First-principles data

Ga3In2P4Sb [Cm] by DFT-HSE06 -> ΔHf -0.36 eV atom⁻¹